Ir₄Zn₃Ga intermetallic (I4/mmm) / DFT-r2SCAN / Ir 5d orbital occupancy per atom: 8.3 / occupied Ir 5d band center relative to the Fermi level: -2.43 eV / Zn 3d orbital occupancy per atom: 9.9 / occupied Zn 3d band center relative to the Fermi level: -6.90 eV / Ga 4s orbital occupancy per atom: 1.2 / occupied Ga 4s band center relative to the Fermi level: -7.73 eV
KNdPdO₃ (potassium neodymium palladium oxide) (C2/m) / DFT-r2SCAN / O 2p orbital occupancy per atom: 5.0 / VBM-referenced center of mass of the occupied O 2p partial DOS: -2.83 eV
TiCo₃Ga₂ intermetallic (P3̄m1) / DFT-r2SCAN / Ga 4p orbital occupancy per atom: 2.6 / occupied Ga 4p band center relative to the Fermi level: -4.04 eV
Cs₈Au₃Br₄Cl (R3̄m) / r2SCAN+rVV10 / Cl 3p orbital occupancy per atom: 5.8 / VBM-referenced center of mass of the occupied Cl 3p partial DOS: -1.64 eV
BaSrCe₂O₆ (barium strontium cerium oxide) (P2₁/m) / DFT-r2SCAN / O 2p orbital occupancy per atom: 4.9 / VBM-referenced center of mass of the occupied O 2p partial DOS: -1.31 eV
NiIrP (F-43m) / DFT-r2SCAN / Ni 3d orbital occupancy per atom: 8.9 / occupied Ni 3d band center relative to the Fermi level: -2.68 eV / Ir 5d orbital occupancy per atom: 7.9 / occupied Ir 5d band center relative to the Fermi level: -4.14 eV / P 3p orbital occupancy per atom: 3.6 / occupied P 3p band center relative to the Fermi level: -6.80 eV
YHfPd₂ intermetallic (P4/mmm) / DFT-r2SCAN / Y 4d orbital occupancy per atom: 2.0 / occupied Y 4d band center relative to the Fermi level: -2.10 eV / Hf 5d orbital occupancy per atom: 2.9 / occupied Hf 5d band center relative to the Fermi level: -2.91 eV / Pd 4d orbital occupancy per atom: 9.2 / occupied Pd 4d band center relative to the Fermi level: -3.75 eV
Rh2AuBi2 (P4/mbm) / DFT-r2SCAN / Bi 6p orbital occupancy per atom: 3.0 / occupied Bi 6p band center relative to the Fermi level: -3.94 eV
Tl₃Ca₂USe₆ (thallium calcium uranium selenide) (C2/m) / r2SCAN+rVV10 / Tl 6s orbital occupancy per atom: 1.9 / VBM-referenced center of mass of the occupied Tl 6s partial DOS: -4.19 eV / Tl 6p orbital occupancy per atom: 1.0 / U 6d orbital occupancy per atom: 2.7 / U 5f orbital occupancy per atom: 2.8 / VBM-referenced center of mass of the occupied U 5f partial DOS: -0.73 eV
KCa₂(HPO₄)(H₂PO₄)₃·2H₂O (P1) / DFT-r2SCAN / K 3p orbital occupancy per atom: 6.0 / VBM-referenced center of mass of the occupied K 3p partial DOS: -11.09 eV / H 1s orbital occupancy per atom: 0.4 / VBM-referenced center of mass of the occupied H 1s partial DOS: -7.09 eV / P 3p orbital occupancy per atom: 1.1 / VBM-referenced center of mass of the occupied P 3p partial DOS: -4.94 eV
Ba₄YCuW₂O₁₂ (P4/mmm) / DFT-r2SCAN / Ba 5p orbital occupancy per atom: 5.9 / VBM-referenced center of mass of the occupied Ba 5p partial DOS: -13.40 eV / Y 4d orbital occupancy per atom: 1.2 / VBM-referenced center of mass of the occupied Y 4d partial DOS: -5.38 eV / Cu 3d orbital occupancy per atom: 9.8 / VBM-referenced center of mass of the occupied Cu 3d partial DOS: -0.78 eV
PuIrSn intermetallic (P6̄2m) / DFT-r2SCAN / Pu 6d orbital occupancy per atom: 2.5 / occupied Pu 6d band center relative to the Fermi level: -3.08 eV / Pu 5f orbital occupancy per atom: 5.3 / occupied Pu 5f band center relative to the Fermi level: -1.19 eV / Ir 5d orbital occupancy per atom: 8.0 / occupied Ir 5d band center relative to the Fermi level: -2.66 eV